Calculated properties

rubidium thallium uranium bromide RbTl2UBr6 (R3) by r2SCAN+U -> E_above_hull 39 meV per atom, calculated density 4.82 g/cc
La2Mn2Ge2N (C2/m) by DFT (r2SCAN) -> magnitude of CQ(Mn) 34.2 MHz, frequency of the uppermost Mn NQR line 10.2 MHz, electric field gradient (EFG) Vzz at germanium nuclei 12.5 ×10²¹ V/m², EFG asymmetry (Ge) 0.07, magnitude of CQ(Ge) 59.2 MHz, frequency of the uppermost Ge NQR line 9.86 MHz
Y6C3Se2 (C2/m) by DFT (r2SCAN) -> incompressibility 86 GPa
CoGaIO6 (P-31c) by DFT (r2SCAN) -> I 5p electron count per atom (filled states) 1.5, DOS-weighted average of E − E_VBM over occupied I 5p states -7.57 eV, O 2p electron count per atom (filled states) 4.9, DOS-weighted average of E − E_VBM over occupied O 2p states -3.91 eV
rock-salt HgPo by r2SCAN+rVV10 -> colour parameter L* 88, a* coordinate in CIELAB color space -2, b* (CIELAB color) -5, CIELAB chroma 5
Y-Ir-Pd-Al compound Y2IrPdAl4 (Amm2) by DFT (r2SCAN) -> interband contribution to ε2 at 3 eV 12, interband contribution to ε2 at 5 eV 8.2
calcium lanthanum tantalum oxide Ca2LaTaO6 (C2/m) by r2SCAN + spin-orbit coupling -> r2SCAN band gap with spin-orbit coupling 3.93 eV
MgCo4B4 (Cmme) by DFT (r2SCAN) -> mean atomic volume 10 Å³/atom